First-principles data

Calculations on Ti2MoNi [P4/mmm] with r2SCAN meta-GGA yield a ρλ product along the least favorable axis of 12.1 ×10⁻¹⁶ Ω m².